DFT results

Calculations on the reaction SiHCl3(g) → SiHCl2* + Cl* (dissociative adsorption) at the two atoms of the upper terrace's last dimer (bare Si and bare Si) on stepped Si(001)-(2×1) with rebonded SB steps, H-terminated except at the reaction site (4.73 nm² simulation cell) with transition-state theory on HSE06-D3(BJ)//r2SCAN+rVV10 (remark: r2SCAN+rVV10 missed its lab check on barriers; a bare dimer is flat rather than buckled in some state) yield a log10 of the rate constant of crossing the barrier in s⁻¹ (from the adsorbed state, 800 °C) of 10.5 and a log10 of the rate constant of crossing the barrier in s⁻¹ (from the adsorbed state, 1000 °C) of 10.6.